First-principles data

SnSiO4 (P21), on the lattice of GeSiO4 | PBE | calculated minimum vertical band gap 3.093 eV
LiNiIrO4 (P1) | PBE+U | mean atomic volume 10.9 A^3/atom